DFT results

Within HSE06, TaNb2W2Mo (Cmmm) is found to have an atomic volume of 16.6 Å^3/atom.